Computed values

We ran PBEsol on Ti2AlSi2 in Immm and found that its V/N is 14.8 A^3/atom.
We ran MS0 on La2ZnSb4 in P-4m2 and found that its formation energy from the elements is -0.86 eV/atom.
When Al₆PAs₂Sb₃ in Cm is calculated with LDA, the m_h* (harmonic average over directions) is 0.224 m_0.
When MgHfTiO₅ in Cmc2₁ ((001) in-plane biaxial strain of +2.4%, no out-of-plane cell relaxation) is calculated with PBEsol, the calculated minimum direct band gap is 3.196 eV.
When TiGe₂O₆ in P-31m is calculated with MACE-MPA-0 (machine-learned potential), the lowest zone-center optical phonon frequency (negative if imaginary) is 144.4 cm^-1.
We ran LDA (VWN) on Nb₂Fe₃Ni in R-3m (all spins aligned parallel) and found that its DOS near E_F (about ±0.2 eV) is 1.071 states/eV per atom, its spin polarization around the Fermi energy is 27.28 % and its largest local spin magnetic moment μ_spin is 1.007 μB.
We ran r2SCAN on MgMnSi in P4/nmm and found that its DOS near E_F (about ±0.2 eV) is 0.517 states/eV per atom, its spin polarization around the Fermi energy is -22.78 % and its largest local spin magnetic moment μ_spin is 2.620 μB.
When SrCaZr₂O₆ in P4/mmm is calculated with WC, the CBM effective mass is 0.50 m_0.
We ran rev-vdW-DF2 on SnPt2SSe5 in P3m1 (-2.4% biaxial strain in the (0001) plane) (remark: doubtful: the gap is so narrow that the bands may be crossed or inverted) and found that its calculated minimum direct band gap is 0.729 eV.
We ran TASK on MgZn₅STe₃Se₂ in Pm and found that its m_h* (harmonic average over directions) is 0.359 m_0.
We ran MACE-MPA-0 (machine-learned potential) on RhGa₂ in P4/mmm and found that its second-order elastic constant C44 is 38.30 GPa, its Poisson's ratio ν_H in the Hill approximation is 0.321, its longitudinal wave speed c_L in a polycrystal is 4.893 km s⁻¹, its transverse wave speed c_T in a polycrystalline solid is 2.512 km s⁻¹ and its Debye temperature derived from elastic moduli is 324.5 K.
When Sr₃In₂O₆ in I4/mmm ((001) plane strained biaxially by +1.5%) is calculated with HLE16, the CBM effective mass is 0.39 m_0.